CaS₅Sn₂ in Pmmn, 2D sheet, 2-layer stack
functional: r2SCAN+rVV10
hole mass (harmonic mean over directions): 0.697 m_e

N₂SbU₂(101) surface in I4/mmm, 3.6 Å thick
functional: hybrid DFT (HSE06)
density of states within about 0.2 eV of the Fermi level: 0.265 states/eV per atom
spin polarisation near the Fermi level: 51.02 %
largest spin moment on one atom: 1.385 μB

Au₆SiSr in R3̄m
functional: r2SCAN+SOC
density of states within about 0.2 eV of the Fermi level: 0.342 states/eV per atom

Co₆NiPd(112̄0) surface in P3m1, 6.3 Å thick
functional: hybrid DFT (HSE06)
remark: doubtful: the cells may be in different spin or electronic states, so their differences needn't come from the stated change
net magnetic moment: 1.68 μB per atom

CoNi₂W in I4/mmm, Al-on-Ni substitution, 1 out of 18
functional: DFT (PBEsol)
density of states within about 0.4 eV of the Fermi level: 0.760 states/eV per atom

In2AlN3 in P63mc, Ga substituting for Al, 1 in 8
functional: DSH
calculated widest gap near the Fermi level: 1.768 eV
calculated gap between filled and empty levels: 1.768 eV

A15 Nb₃Te, Se-on-Te substitution, 12.5% Se doping
functional: DFT (PBEsol)
density of states within about 0.4 eV of the Fermi level: 0.520 states/eV per atom

Al₂GdSi₂(112̄0) surface in P3̄m1, 6.3 Å thick
functional: hybrid DFT (HSE06)
density of states within about 0.2 eV of the Fermi level: 0.220 states/eV per atom
spin polarisation near the Fermi level: 33.58 %
largest spin moment on one atom: 7.160 μB